| Compound | Symmetry | System | Method | Remark | Result |
|---|---|---|---|---|---|
| ZrCo2Si2 | I4/mmm, tetragonal | - | OFR2 | - | density of states within about 0.4 eV of the Fermi level 0.552 states/eV per atom |
| Bi2InSr | P4/mmm, tetragonal | neutral vacancy on the indium sublattice, 32-atom cell, from the pure elements | HSE06 | doubtful: it includes the strain energy of another functional's geometry | defect formation energy 0.24 eV |
| Co6BGe2 | P-62m, hexagonal | zinc on the germanium site, 1 in 6 | r2SCAN | - | substitution energy 0.13 eV |
| TiScSr2O6 | C2/m, monoclinic | neutral oxygen interstitial, 30-atom cell | r2SCAN | - | spin polarisation near the Fermi level -18.52 %; largest spin moment on one atom 0.085 μB |
| ScAs | - | slab model of the (001) surface, about 14 Å thick, with Y for the outermost Sc | LDA | - | density of states within about 0.2 eV of the Fermi level 0.143 states/eV per atom |
| ordered MgSn0.5Si0.5N2 | P222_1, orthorhombic | neutral vacancy on the silicon sublattice, 32-atom cell | PBEsol | doubtful: two programs disagree under PBEsol | net spin moment of the cell 4 μB |
| In7P6Sb | R3m, rhombohedral | - | PBEsol | - | calculated gap between filled and empty levels 0.000 eV |
| IrSbP | P2_1/c, monoclinic | - | PBEsol | - | shear modulus (Hill average) 103.9 GPa; Young's modulus (Hill average) 258.6 GPa; Poisson's ratio (Hill average) 0.245; longitudinal speed of sound in a polycrystal 5.441 km/s; transverse speed of sound in a polycrystal 3.164 km/s |
| PbSn3Ba2Te6 | Cm, monoclinic | - | PET-MAD-S 1.6 (machine-learned potential) | - | bulk modulus 36 GPa |
| ZnAu2Sc | Fm-3m, cubic | tantalum on the scandium site, 1 in 8 | LDA+SOC | - | density of states within about 0.4 eV of the Fermi level 0.446 states/eV per atom |
| Co2FeB | Pnma, orthorhombic | (010) slab, 6.5 Å film | PBEsol | - | work function 4.31 eV |
| β-InSe | P6_3/mmc, hexagonal | free-standing 2D crystal, 2 layers | r²SCAN+rVV10 | - | mean electron mass 0.17 electron masses |